Formula; Symmetry; Case; Functional; Machine-learning force field (MLFF) adsorption energy ΔE_ads of H at a geometry relaxed only with the MLFF [eV]; Adsorption energy of CO predicted by a machine-learned interatomic potential on its own optimized structure, with no DFT optimization [eV]; H adsorption energy minus CO adsorption energy from a machine-learned potential (geometry optimised with that potential, not DFT) [eV]
ZrAgZn; P63/mmc; (11-20) surface, slab: large; learned potential, on a structure that it relaxed and DFT didn't; -0.84; -1.54; 0.70